Calculated properties

At the DFT (r2SCAN) level, a Si dangling bond (backed by three Si) with added OH near the interface of HfSiO4 on Si(001) (0.6 Å into the Si from interface 2, the lower (001) face of Si against HfSiO4) (remark: one site in one model; its depth differs with its charge; this method missed its lab check) shows an equilibrium O-H bond length, charge state 0 of 0.974 Å, a ν̃_harm(O-H), charge state 0 of 3533 cm⁻¹, an O-H stretching-mode wavenumber including anharmonicity, charge state 0 of 3273 cm⁻¹, a harmonic O–D stretching frequency, charge state 0 of 2572 cm⁻¹ and an anharmonic O-D stretch wavenumber at charge state 0 of 2435 cm⁻¹.
According to r²SCAN+rVV10, a (V_S + 2H) defect near the interface of amorphous HfO2 with a WS2 monolayer (z = 1.5 Å into the WS2 monolayer, with z = 0 at interface 1) (remark: one site in one model; the passivant doesn't stay bonded at the defect; its depth differs with its charge; this method missed its lab check) has an equilibrium O-H bond length, charge state +2 of 0.970 Å, a ν̃_harm(O-H), charge state +2 of 3705 cm⁻¹, an O-H stretching-mode wavenumber including anharmonicity, charge state +2 of 3535 cm⁻¹, a harmonic O–D stretching frequency, charge state +2 of 2697 cm⁻¹ and an anharmonic O-D stretch wavenumber at charge state +2 of 2606 cm⁻¹.
At the DFT (r2SCAN) level, a Ge dangling bond (backed by two Si and one Ge) with added OH near the interface of SiO2 on relaxed Si0.5Ge0.5(001) (0.9 Å deep in Si0.5Ge0.5, measured from interface 1) (remark: one site in one model; this method missed its lab check) shows an equilibrium O-H bond length, charge state 0 of 0.964 Å, a ν̃_harm(O-H), charge state 0 of 3792 cm⁻¹, an O-H stretching-mode wavenumber including anharmonicity, charge state 0 of 3623 cm⁻¹, a harmonic O–D stretching frequency, charge state 0 of 2761 cm⁻¹ and an anharmonic O-D stretch wavenumber at charge state 0 of 2670 cm⁻¹.